Computed values

Hf3S4Se2 (C2/m, No. 12), isolated sheet, thickness 1 layer / PBE0@PBE / computed energy gap: 2.3 eV
Cd3HgSe4 (Pm) / DFT-PBE / Se–neighbour distance averaged over the 4 closest atoms: 2.688 Å
Ti4Si3Ge (Fmmm), neutral Ti vacancy (site 2 of 2), 32-atom cell, from the pure elements / DFT-PBE / ΔE_f: 1.5 eV
PdAu (Pm-3m, No. 221) / EAM (force field) / mixing enthalpy (reference states: Au and Pd, both in space group Im-3m): -40.52 meV atom⁻¹